DFT-PBEsol run on GdS2 [P2_1/c], (001) facet, slab thickness = 11.6 Å finished: IP = 5.06 eV
DFT-HSE06 run on K2Cr2O7 [C2/c] finished: computed largest E_g near the Fermi energy = 4.392 eV, computed gap between the highest occupied and lowest unoccupied levels = 4.392 eV
SevenNet-0 (machine-learned potential) run on Ta6SnPb [F4132] finished: Poisson's ratio (Voigt–Reuss–Hill average) = 0.393, longitudinal sound speed in the polycrystalline material = 3.969 km/s, polycrystalline transverse sound velocity = 1.665 km/s, elastic Debye temperature θ_D = 209.5 K
DFT-HSE06 run on Ga4B4P5TeSb2 [P1], far configuration (remark: doubtful) finished: computed largest E_g near the Fermi energy = 0.961 eV